## NaLiGa₂Te₄ [I4̄, #82], pair: Li Na
a learned potential results
ML-potential energy change for the most favourable interchange of two atoms (ML-relaxed cells, not DFT-relaxed): -0.10 eV
E(lowest other ordering) − E(crystal) from an ML potential (ML-relaxed cells without DFT relaxation, smallest cells only unless clearly negative in another): -9 meV atom⁻¹

## Tl₂SrO₄ [Fd3̄m, #227], pair: Sr Tl
a learned potential results
ML-potential energy change for the most favourable interchange of two atoms (ML-relaxed cells, not DFT-relaxed): 0.29 eV
E(lowest other ordering) − E(crystal) from an ML potential (ML-relaxed cells without DFT relaxation, smallest cells only unless clearly negative in another): 53 meV atom⁻¹

## NaFeIr₂O₈ [P2/c, #13], pair: Fe Na
a learned potential results
ML-potential energy change for the most favourable interchange of two atoms (ML-relaxed cells, not DFT-relaxed): 1.48 eV
E(lowest other ordering) − E(crystal) from an ML potential (ML-relaxed cells without DFT relaxation, smallest cells only unless clearly negative in another): 20 meV atom⁻¹

## MnCoIrSi [F4̄3m, #216], pair: Co Ir
a learned potential results
ML-potential energy change for the most favourable interchange of two atoms (ML-relaxed cells, not DFT-relaxed): 0.21 eV
E(lowest other ordering) − E(crystal) from an ML potential (ML-relaxed cells without DFT relaxation, smallest cells only unless clearly negative in another): 3 meV atom⁻¹

## Mg₂Ni₅In₃ [R3̄m, #166], pair: In Mg
a learned potential results
ML-potential energy change for the most favourable interchange of two atoms (ML-relaxed cells, not DFT-relaxed): 0.24 eV
E(lowest other ordering) − E(crystal) from an ML potential (ML-relaxed cells without DFT relaxation, smallest cells only unless clearly negative in another): 10 meV atom⁻¹

## Ba₂La₂Mn₄O₁₁ [Cmmm, #65], pair: Ba La
a learned potential results
ML-potential energy change for the most favourable interchange of two atoms (ML-relaxed cells, not DFT-relaxed): 1.11 eV
E(lowest other ordering) − E(crystal) from an ML potential (ML-relaxed cells without DFT relaxation, smallest cells only unless clearly negative in another): 22 meV atom⁻¹

## K₃Sc₃Zr₂O₁₀ [Cmcm, #63], pair: Sc Zr
a learned potential results
ML-potential energy change for the most favourable interchange of two atoms (ML-relaxed cells, not DFT-relaxed): 0.15 eV
E(lowest other ordering) − E(crystal) from an ML potential (ML-relaxed cells without DFT relaxation, smallest cells only unless clearly negative in another): 0.0 meV atom⁻¹

## BaPtGe₃ [I4mm, #107], pair: Ge Pt
a learned potential results
ML-potential energy change for the most favourable interchange of two atoms (ML-relaxed cells, not DFT-relaxed): 0.72 eV
E(lowest other ordering) − E(crystal) from an ML potential (ML-relaxed cells without DFT relaxation, smallest cells only unless clearly negative in another): 150 meV atom⁻¹

## Na₂MgZnP₂ [P4̄m2, #115], pair: Mg Zn
a learned potential results
ML-potential energy change for the most favourable interchange of two atoms (ML-relaxed cells, not DFT-relaxed): 0.17 eV
E(lowest other ordering) − E(crystal) from an ML potential (ML-relaxed cells without DFT relaxation, smallest cells only unless clearly negative in another): 10 meV atom⁻¹